First-principles data

harmonic transition-state theory on RPBE//rev-vdW-DF2 predicts that the elementary step CH₃CH₂CH₂C* → CH₃CH₂CHC* + H* at the Al/Ru-terminated (110) surface of RuAl has a log10(kf/s⁻¹) at 200 °C of 8.2, a log10(kf/s⁻¹) at 300 °C of 9.1, a log10(kf/s⁻¹) at 400 °C of 9.7 and a log10 of the reverse reaction rate per site in s⁻¹ at unit coverages and 300 °C of 8.7. harmonic transition-state theory on r2SCAN+rVV10//rev-vdW-DF2 gives the reaction SiCH3* + H* → CH4* + Si* on Si/Ti-terminated C54-TiSi2(131) (axes a < b < c) (remark: the same calculation in rev-vdW-DF2 missed its lab check on barriers) a base-10 logarithm of the per-site forward rate constant in s⁻¹ at 200 °C and unit coverages of -10.7, a base-10 logarithm of the per-site forward rate constant in s⁻¹ at 300 °C and unit coverages of -6.5, a base-10 logarithm of the per-site forward rate constant in s⁻¹ at 400 °C and unit coverages of -3.5 and a log10 of the reverse reaction rate per site in s⁻¹ at unit coverages and 300 °C of -8.2. harmonic transition-state theory on r2SCAN+rVV10//rev-vdW-DF2 predicts that Al(CH₃CH(CH₂)CH₃)2(ads) + CuI(ads) → Al(CH₃CH(CH₂)CH₃)2I(ads) + Cu(ads) on η2-CuAl(001) with mixed Al/Cu termination, axes b < c < a (remark: the same calculation in rev-vdW-DF2 missed its lab check on barriers) has a base-10 logarithm of the per-site forward rate constant in s⁻¹ at 200 °C and unit coverages of 5.0, a base-10 logarithm of the per-site forward rate constant in s⁻¹ at 300 °C and unit coverages of 6.4, a base-10 logarithm of the per-site forward rate constant in s⁻¹ at 400 °C and unit coverages of 7.3 and a log10 of the reverse reaction rate per site in s⁻¹ at unit coverages and 300 °C of 10.3. harmonic transition-state theory on rev-vdW-DF2 predicts that the step N₂O* → N₂* + O* on hfac-precovered Rh(111) (1.3 hfac/nm²) (1.57 nm² cell, hfac: hexafluoroacetylacetonate) (remark: this method missed its lab check on clean surfaces' barriers) has a log10(kf/s⁻¹) at 200 °C of 12.3, a log10(kf/s⁻¹) at 300 °C of 12.4, a log10(kf/s⁻¹) at 400 °C of 12.5, a log10 of the reverse reaction rate per site in s⁻¹ at unit coverages and 300 °C of -11.1 and a log₁₀ of the reaction probability per gas-surface collision at 300 °C, without blocking by the layer of -0.1. harmonic transition-state theory on rev-vdW-DF2 gives the loss of one H atom from adsorbed CH₃OH to the Mo(321) surface, leaving CH₂OH* and H*, at a CH₂CHCH₂ precoverage of 2.7 per nm² (surface cell area 1.11 nm²) (remark: this method missed its lab check on clean surfaces' barriers; the layer rearranges into a higher form than its reference, and a lower one may exist) a log10(kf/s⁻¹) at 200 °C of 6.9, a log10(kf/s⁻¹) at 300 °C of 7.9, a log10(kf/s⁻¹) at 400 °C of 8.6 and a log10 of the reverse reaction rate per site in s⁻¹ at unit coverages and 300 °C of 1.7. harmonic transition-state theory on rev-vdW-DF2 gives AlH2(C5H5)(ads) → AlH(C5H5)(ads) + H(ads) on RhAl(110) with mixed Al/Rh termination (remark: this method missed its lab check on barriers; an adsorbate's ring lies on the surface, and has nearly left its metal) a log10(kf/s⁻¹) at 200 °C of 12.8, a log10(kf/s⁻¹) at 300 °C of 12.8, a log10(kf/s⁻¹) at 400 °C of 12.9 and a log10 of the reverse reaction rate per site in s⁻¹ at unit coverages and 300 °C of 12.5. harmonic transition-state theory on optB88-vdW//rev-vdW-DF2 gives H atom transfer from adsorbed CH₃NH₂ to the Al-terminated NiAl(100) surface, leaving CH₂NH₂* (remark: the same calculation in rev-vdW-DF2 missed its lab check on barriers) a log10(kf/s⁻¹) at 200 °C of 0.5, a log10(kf/s⁻¹) at 300 °C of 2.6, a log10(kf/s⁻¹) at 400 °C of 4.0, a log10 of the reverse reaction rate per site in s⁻¹ at unit coverages and 300 °C of -3.7 and a log10 of the probability of reaction per surface impingement from the gas at 300 °C of -1.8. harmonic transition-state theory on r2SCAN+rVV10//rev-vdW-DF2 gives the reaction C2H4* + O* → CH2CH* + OH* on Ir(100) (remark: the same calculation in rev-vdW-DF2 missed its lab check on barriers) a base-10 logarithm of the per-site forward rate constant in s⁻¹ at 200 °C and unit coverages of 4.1, a base-10 logarithm of the per-site forward rate constant in s⁻¹ at 300 °C and unit coverages of 5.5, a base-10 logarithm of the per-site forward rate constant in s⁻¹ at 400 °C and unit coverages of 6.5 and a log10 of the reverse reaction rate per site in s⁻¹ at unit coverages and 300 °C of 0.1. harmonic transition-state theory on optB88-vdW//rev-vdW-DF2 predicts that Hf(N(CH₃)₂)2(NH₃)* ⟶ Hf(N(CH₃)₂)2* + NH₃* at the Hf/N-terminated HfN(100) surface (remark: the same calculation in rev-vdW-DF2 missed its lab check on barriers; only an estimate, as no saddle converged) has a log10(kf/s⁻¹) at 200 °C of 3.8, a log10(kf/s⁻¹) at 300 °C of 5.5, a log10(kf/s⁻¹) at 400 °C of 6.6 and a log10 of the reverse reaction rate per site in s⁻¹ at unit coverages and 300 °C of 4.8. harmonic transition-state theory on RPBE//rev-vdW-DF2 gives the reaction HF* → F* + H* on Al/Cu-terminated θ-CuAl2(101) a log10(kf/s⁻¹) at 200 °C of 11.5, a log10(kf/s⁻¹) at 300 °C of 11.5, a log10(kf/s⁻¹) at 400 °C of 11.5, a log10 of the reverse reaction rate per site in s⁻¹ at unit coverages and 300 °C of -0.8 and a log10 of the probability of reaction per surface impingement from the gas at 300 °C of -2.2. harmonic transition-state theory on optB88-vdW//rev-vdW-DF2 predicts that the reaction AlClI* → AlI* + Cl* on Al-terminated D023-ZrAl3(110) (remark: the same calculation in rev-vdW-DF2 missed its lab check on barriers) has a log10(kf/s⁻¹) at 200 °C of 9.3, a log10(kf/s⁻¹) at 300 °C of 9.8, a log10(kf/s⁻¹) at 400 °C of 10.3 and a log10 of the reverse reaction rate per site in s⁻¹ at unit coverages and 300 °C of 11.2. harmonic transition-state theory on optB88-vdW//rev-vdW-DF2 gives the reaction SiH3Cl* → SiH3* + Cl* on Si-terminated IrSi(011) (axes b < a < c) precovered with 7.6 Si per nm² (1.57 nm² cell) (remark: the same calculation in rev-vdW-DF2 missed its lab check on clean surfaces' barriers) a log10(kf/s⁻¹) at 200 °C of 5.8, a log10(kf/s⁻¹) at 300 °C of 6.9, a log10(kf/s⁻¹) at 400 °C of 7.6 and a log10 of the probability of reaction per surface impingement from the gas at 300 °C of -4.5.